DFT results

With r2SCAN, we obtain for Fe2Ta (No. 227) a density of 12.07 g/cm3, an energy above the lowest-energy combination of other phases of -6 meV per atom, a cohesive energy of 5.84 eV atom⁻¹ and a total density of states (TDOS) at EF of 1.00 per eV per atom.
Calculations on SrZn2SbAs (P3m1) with r2SCAN yield a density of 5.56 g/cm3, an energy above the lowest-energy combination of other phases of 24 meV per atom and a cohesive energy of 2.72 eV atom⁻¹.
With r2SCAN, we obtain for ZnAg2La2 (No. 127) a density of 7.08 g/cm3, an energy above the lowest-energy combination of other phases of 95 meV per atom, a cohesive energy of 3.23 eV atom⁻¹ and a total density of states (TDOS) at EF of 1.00 per eV per atom.
Calculations on ZnLi2S2 (No. 115) with r2SCAN+rVV10 yield a density of 2.72 g/cm3 and a cohesive energy of 3.47 eV atom⁻¹.